Computed values

When the sixth transition state in the aqueous cleavage of the Ta-O bond of TaO(OH)2-OTaO(OH)2 (a cluster model of Ta2O5) by two HF (3 further explicit waters, etchant at 1 mol/L, its parts already together, a path on which the metal first binds the new group; at this point: Ta-O breaks) is calculated with ωB97M-V/SMD//B3LYP-D4, the Wiberg bond order between the central Ta and the leaving O is 0.03, the IAO charge on the central Ta atom is 2.02 e and the net atomic charge of the leaving O from IAO population analysis is -0.70 e.

We ran ωB97M-V/SMD//B3LYP-D4 on the third intermediate in the aqueous cleavage of the Ta-O bond of TaO(OH)2-OTaO(OH)2 (a cluster model of Ta2O5) by H2SO4 (3 further explicit waters, etchant at 1 mol/L, its parts already together, a path on which the metal first binds the new group; at this point: with the bond whole and a new group other than water on the metal) and found that its Wiberg bond order between the central Ta and the leaving O is 0.20, its IAO charge on the central Ta atom is 2.00 e and its net atomic charge of the leaving O from IAO population analysis is -0.68 e.